First-principles data

GeSi₃ in P-4m2, point defect Hf_Si, at the 2g position of the ordered alloy, a site surrounded by 2 Si and 2 Ge atoms at 2.38 Å on average, under growth where the defect forms most readily, with Hf and Si chemical potentials of -1.72 and 0 eV relative to their elemental values / r2SCAN with HSE06 band edges (remark: the defect may not keep this charge in a larger cell; not checked against measurements) / formation energy in the -2 charge state with the Fermi level at the valence band maximum 6.69 eV
amorphous Ga-Zn-O with Ga:Zn = 1:1, Zn atom (bonded to 4 O; 3.20 Å from the defect) at interstitial H (charge -1; as H on metal; nearest metals Zn at 1.6 Å, Zn at 1.8 Å, Ga at 2.9 Å, Zn at 3.2 Å and Zn at 3.3 Å) / HSE06 on r2SCAN geometries (remark: such values missed their lab check; a learned potential made the glass; usually not the lowest form at this charge) / ⁶⁷Zn NMR quadrupolar coupling parameter C_Q 18.4 MHz
CH₃C(CH₃)N adsorbed on the Al-terminated NiAl(100) surface / r2SCAN+rVV10//rev-vdW-DF2 (remark: the same calculation in rev-vdW-DF2 missed its lab check) / formation energy E_f with respect to gaseous CH₄, NH₃ and H₂ 1.33 eV
(2×1)-reconstructed Ge(100) surface with each dimer atom capped by one H, F atom (in ClFH; bonded to Cl) of reacted ClF3 (split into ClF (on H) and 2 × F (on Ge)), adsorbed at an areal density of 0.78/nm² / r2SCAN on r2SCAN+rVV10 geometries (remark: other products may be lower; less sure, as electrons probably drifted into a level that the hole pulls down) / QTAIM charge of F in the presence of the core hole, including the hole's charge 0.05 e / adsorbate Bader electron gain in the core-hole state (overstates charge transfer) 0.46